DFT results

r2SCAN gives Hf2BeSi in Amm2 a bulk modulus B of 148 GPa.
r2SCAN gives the (113) face of BaIn2Se4 in #70 a surface energy of 0.41 J/m².
r2SCAN+rVV10 predicts that Ta2OsIrSnSb in #160 has a heat of formation of -0.47 eV/atom.
Boltzmann equation in the hybrid HSE06 predicts that Li2BaMo2O8 in C2/c (temperature: 300) has a κl,avg (HSE06, T = 300 K) of 1.73 W m⁻¹ K⁻¹, a lattice thermal conductivity along the least conductive direction at 300 K (BTE, HSE06) of 1.47 W m⁻¹ K⁻¹, a ratio of maximum to minimum directional lattice thermal conductivity at 300 K from the Boltzmann transport equation with HSE06 of 1.46, a mean relative phonon linewidth at 300 K (BTE, HSE06) of 3.34 % and a ratio of coherences' conductivity κC to total lattice thermal conductivity at 300 K (Boltzmann equation, HSE06) of 16.51 %.